Calculated properties

1. α-cristobalite SiO₂(101) bearing 2.4 OSiMe3 groups and 2.4 OH groups per nm², reaction O-H* + WF6 → O-WF5* + HF (first ligand exchange), in-plane supercell area of 1.63 nm²: r²SCAN+rVV10 highest occupied level of the slab (after the step, with any gaseous product gone, relative to vacuum) -6.91 eV, lowest unoccupied level of the slab (after the step, with any gaseous product gone, relative to vacuum) -4.72 eV, change in the cell's outward dipole (after the step, with any gaseous product gone, from the surface before the step) -0.29 e Å